DFT results

rhombohedral Rb4La3SbS8 in R-3m
functional: r²SCAN+rVV10 shifted to the HSE06 gap
photon energy at which the direct absorption coefficient reaches 1 μm⁻¹: 3.01 eV
calculated blueshift of the absorption onset from the bandgap: 0.17 eV
photon energy at which the direct absorption coefficient reaches 10 μm⁻¹: 3.18 eV
direct-transition absorption coefficient α(589 nm): 0.00 per μm
limiting efficiency of a 0.5-micrometre-thick solar cell based on the direct absorption spectrum: 4.2 %

layered LiCrO2 in R-3m
functional: r²SCAN+U shifted to the HSE06 gap
photon energy at which the direct absorption coefficient reaches 1 μm⁻¹: 5.14 eV
calculated blueshift of the absorption onset from the bandgap: 0.17 eV
photon energy at which the direct absorption coefficient reaches 10 μm⁻¹: 5.38 eV
direct-transition absorption coefficient α(589 nm): 0.00 per μm
limiting efficiency of a 0.5-micrometre-thick solar cell based on the direct absorption spectrum: 0.0 %

Y2GeS5 in P21/c
functional: r²SCAN shifted to the HSE06 gap
photon energy at which the direct absorption coefficient reaches 1 μm⁻¹: 3.12 eV
calculated blueshift of the absorption onset from the bandgap: 0.26 eV
photon energy at which the direct absorption coefficient reaches 10 μm⁻¹: 3.33 eV
direct-transition absorption coefficient α(589 nm): 0.00 per μm
limiting efficiency of a 0.5-micrometre-thick solar cell based on the direct absorption spectrum: 3.1 %

Na6HfO5 in I4mm
functional: r²SCAN shifted to the HSE06 gap
photon energy at which the direct absorption coefficient reaches 1 μm⁻¹: 4.56 eV
calculated blueshift of the absorption onset from the bandgap: 0.51 eV
photon energy at which the direct absorption coefficient reaches 10 μm⁻¹: 5.55 eV
direct-transition absorption coefficient α(589 nm): 0.00 per μm
limiting efficiency of a 0.5-micrometre-thick solar cell based on the direct absorption spectrum: 0.0 %